Computed values

With r2SCAN, we obtain for the (100) surface of CaMnFeSi2 (calcium manganese iron silicide) in I-4m2, tetragonal (thickness t = 3.8 Å) a computed VBM–CBM gap of 0.00 eV.
With PBEsol, we obtain for an Al-for-Ga substitution (4-fold site) in SrRh2Ga2 intermetallic in Cmme, orthorhombic (1/12 substitution) a DOS within ~0.4 eV of EF of 0.409 states/eV per atom.